First-principles data

## slab of Si(111) whose top-layer atoms are each capped with one H, etch step (*Si)GeH2(OH) + HCl(g) → *SiH + GeH2Cl(OH)(g) (HCl breaking the last Ge-Si back bond), computational cell spanning 1.15 nm² in the surface plane
transition-state theory on RPBE//r2SCAN+rVV10 results
remark: r2SCAN+rVV10 missed its lab check on barriers
log10(r/s⁻¹) for barrier crossing per vacant site from the gas at 1 Torr and 25 °C: -27.0
log10(r/s⁻¹) for barrier crossing per vacant site from the gas at 1 Torr and 250 °C: -14.3
log10(r/s⁻¹) for barrier crossing per vacant site from the gas at 1 Torr and 600 °C: -7.4

## α-cristobalite SiO2(101) surface with a single-silanol density of 4.9 nm⁻², reaction Ge-O-H* + HfCl4 → Ge-O-HfCl3* + HCl (next cycle's ligand exchange; following O-H* + GeCl4 → O-GeCl3* + HCl and then O-GeCl3* + H2O → O-GeCl2(OH)* + HCl and then O-GeCl2(OH)* + H2O → O-GeCl(OH)2* + HCl and then O-GeCl(OH)2* + H2O → O-Ge(OH)3* + HCl; the grafted Ge is bonded to one O of the surface), cell cross-section 1.63 nm² parallel to the surface
transition-state theory on RPBE//r2SCAN+rVV10 results
remark: r2SCAN+rVV10 missed its lab check on barriers; the products lie above the transition state
log10(rate/s⁻¹) per free site from the gas at 1 Torr, 300 °C: -4.8
log10(rate/s⁻¹) per free site from the gas at 1 Torr, 400 °C: -3.9
log10 k_ads→TS (k in s⁻¹) at 100 °C: 3.3
log10 k_ads→TS (k in s⁻¹) at 200 °C: 5.4

## (2×1)-reconstructed Si0.5Ge0.5(100) surface with each dimer atom terminated by one fluorine atom, etch step (*Si)2SiF2 + HF(g) → (*Si)SiF3 + *SiH (HF breaking the Si-Si back bond; once the site has reacted with 1 F2), central Si, starting bonds to F/F/Si/Si = 1.59/1.59/2.33/2.34 Å, dissociation of the 2.34 Å bond, 1.22 nm² per cell
transition-state theory on HSE06-D3(BJ)//r2SCAN+rVV10 results
remark: r2SCAN+rVV10 missed its lab check on barriers; one random arrangement of the alloy
log10(r/s⁻¹) for barrier crossing per vacant site from the gas at 1 Torr and 25 °C: -17.3
log10(r/s⁻¹) for barrier crossing per vacant site from the gas at 1 Torr and 250 °C: -8.9
log10(r/s⁻¹) for barrier crossing per vacant site from the gas at 1 Torr and 600 °C: -4.3
log10 of the elementary-step rate constant in s⁻¹ from the adsorbed state at T = 25 °C: -13.8
log10 of the elementary-step rate constant in s⁻¹ from the adsorbed state at T = 250 °C: -2.8
log10 of the elementary-step rate constant in s⁻¹ from the adsorbed state at T = 600 °C: 3.1